Computed values

We ran r²SCAN+rVV10 on Sn2S3O12 [P-1] and found that its nearest neighbours (S–O) is 1.43 Å and its nearest neighbours (Sn–O) is 2.02 Å.

When the (010) surface of Ba3Bi2Se6 [C2/m] (ending in Ba3Bi2Se6 over Ba3Bi2Se6) is calculated with r²SCAN+rVV10, the filled surface states above valence top is 0.31 eV and the tensile surface stress averaged over directions is 0.3 N/m.

When a random alloy of In0.631Ga0.369P [F-43m] is calculated with r²SCAN+rVV10, the mean nearest neighbour distances (In–P) is 2.53 Å and the mean nearest neighbour distances (Ga–P) is 2.38 Å.

When a (101) slab of Pt2FeTi [I4/mmm] (half a plane of Ti termination above Pt) is calculated with r2SCAN, the moment within spheres of topmost atoms (Ti) is 0.78 μB.

We ran HSE06 on a (10-14) slab of Ga3Bi5Cl12 [R-3c] (Cl termination above Ga, Cl, Cl, BiCl, Cl, Cl and Bi, from the bulk band edges) and found that its electron affinity is 5.04 eV.

When the (100) surface of orthorhombic CsCaI3 [Pnma] (ending in 2 I over Cs, from the bulk band edges) is calculated with HSE06, the ionization potential is 7.39 eV.

We ran r²SCAN+rVV10 with HSE06 band edges on Cr on Mg's site in Ca2MgAs2 [Cmc21] and found that its emission width at 300 K (hole capture at charge -1) is 0.28 eV.

When O on N's site in Sr2NF [Fd-3m] is calculated with r²SCAN with HSE06 band edges, the zero phonon line (hole capture at charge -1) is 1.91 eV, the relaxation energy (hole capture at charge -1) is 0.49 eV, the mean phonon energy (hole capture at charge -1) is 36 meV, the lower bound on the Huang Rhys factor (hole capture at charge -1) is 13.5, the classical barrier to nonradiative capture (hole capture at charge -1) is 1.04 eV and the emission peak if radiative (hole capture at charge -1) is 1.42 eV.

We ran r²SCAN with HSE06 band edges on Cl_O in Zr3O3N2 [Cmcm] (crystallographic site 8f, atomic coordinates (0, 0.04, 0.12)) and found that its zero phonon line (hole capture at charge 0) is 3.43 eV, its relaxation energy (hole capture at charge 0) is 0.92 eV, its mean phonon energy (hole capture at charge 0) is 49 meV, its lower bound on the Huang Rhys factor (hole capture at charge 0) is 18.7, its classical barrier to nonradiative capture (hole capture at charge 0) is 1.70 eV and its emission peak if radiative (hole capture at charge 0) is 2.51 eV.

We ran r2SCAN on neutral V_O in Bi2Ba2O7 [Imma] (8h position, fractional coordinates 0, 0.09, 0.29, under oxygen-rich conditions) and found that its unrelaxed formation energy is 1.62 eV and its change of net moment is 0.0 μB.

When Co_La in AgLa3SiS7 [P63] is calculated with r²SCAN with HSE06 band edges (remark: further charges may be stable), the emission width at 300 K (hole capture at charge -2) is 0.42 eV.

When S on O's site next to interstitial O in monoclinic HfO2 [P21/c] is calculated with r2SCAN (remark: S_O–O_i(+2) has rearranged away from the named sites), the binding energy (positive if they attract) (S_O(+2) + O_i(0) → S_O–O_i(+2)) is 3.76 eV.